Calculated properties

We ran DFT (r2SCAN) on Ca3Ir2Ge4 (C2/m, #12) and found that its Drude plasma frequency is 3.02 eV, its rms electron group velocity at E_F is 4.07 ×10⁵ m/s, its ρ·λ is 23.1 ×10⁻¹⁶ Ω m², its plasma frequency along the direction where it is lowest is 2.42 eV, its largest intraband plasma frequency is 3.37 eV and its ρ × λ (best axis) is 19.5 ×10⁻¹⁶ Ω m².
We ran DFT (r2SCAN) on Pt3In2Ge (Cmcm, #63) and found that its Ge 4s orbital occupancy per atom is 1.5, its normalized first moment of the occupied Ge 4s projected density of states about E_F is -9.30 eV, its Ge 4p orbital occupancy per atom is 2.7 and its normalized first moment of the occupied Ge 4p projected density of states about E_F is -4.37 eV.
When CoNi2AuN (P4/mmm, #123) is calculated with DFT (r2SCAN), the N 2p orbital occupancy per atom is 4.3 and the normalized first moment of the occupied N 2p projected density of states about E_F is -6.43 eV.
When V4SiSb2 (I4/mcm) is calculated with DFT (r2SCAN), the average Bader volume of V is 11.8 Å3, the average Bader volume of Si is 16.0 Å3 and the average Bader volume of Sb is 27.7 Å3.
We ran DFT (r2SCAN) on IrInSn (F-43m, #216) and found that its bare Drude plasma energy is 7.02 eV, its energy of the lowest plasmon mode is 14.23 eV, its plasmonic figure of merit −ε′/ε″ at 633 nm is 0.14, its α_s (opaque sample) is 35 %, its luminous transmittance T_lum for a 10 nm thin film is 40 % and its mean imaginary part of the interband dielectric function from 800 to 2500 nm is 17.
When SrLa2GeN (P4/mmm, #123) is calculated with r2SCAN+rVV10, the product of resistivity and electron mean free path along the least favourable axis is 27.3 ×10⁻¹⁶ Ω m².
When Ba2InTaS6 (P21/c, #14) is calculated with hybrid DFT (HSE06), the calculated energy band gap is 1.65 eV.
We ran DFT (r2SCAN) on Mg4PtSi2 (R-3m, #166) and found that its first-neighbor distance r(Pt–Si) is 2.37 angstrom, its first-neighbor distance r(Mg–Si) is 2.71 angstrom and its first-neighbor distance r(Mg–Pt) is 2.77 angstrom.
When AgCu2F6 (P21/c, #14) is calculated with DFT (r2SCAN), the ratio of bulk to shear moduli (K/G) is 3.11, the longitudinal speed of sound is 4.35 km s⁻¹, the transverse elastic wave velocity v_t is 2.06 km s⁻¹, the Debye-averaged speed of sound is 2.32 km s⁻¹, the Debye temperature θ_D is 297 K and the minimum lattice thermal conductivity is 0.87 W/(m K).
We ran r2SCAN+rVV10 on Tl2Ba2S3 (C2/m, #12) and found that its energy offset between the first and second valence bands is 0.74 eV.
When Ca2Rh4AuSb3 (P-4m2, #115) is calculated with DFT (r2SCAN), the V/N is 20.7 Å³/atom.
When YAgIn (P-62m, #189) is calculated with DFT (r2SCAN), the product of resistivity and electron mean free path along the least favourable axis is 51.7 ×10⁻¹⁶ Ω m².